DFT results

## orthorhombic Zr$_{4}$TaWAu$_{2}$ in No. 51, 2 + 2 superlattice
SevenNet-l3i5 (machine-learned potential) results
formation energy: -0.23 eV/atom

## Zn2GaMg in C2/m
HSE results
formation energy: -0.02 eV/atom

## zircon ScVO$_{4}$
HSE results
formation energy: -3.05 eV/atom

## rhombohedral CdInSbSe in No. 160
PET-OMat-S (machine-learned potential) results
formation energy: -0.34 eV/atom